DFT results

| Crystal | Space group | Method | Remark | E_f [eV/atom] |
|---|---|---|---|---|
| GaAlAs2 | P3m1 | PBEsol+D3(BJ) | - | -0.30 |
| Ge4HfSnO8 | P2/m | MACE-MPA-0 (machine-learned potential) | doubtful: it relaxed to a cell whose proportions differ from the given one's by over 8% | -1.86 |
| W2S3Se | P3m1 | PET-OMAD-S (machine-learned potential) | doubtful: it includes the strain energy of another functional's geometry | -0.54 |
| Ba2FeTe3 | P-6 | PET-OMat-S (machine-learned potential) | - | -0.78 |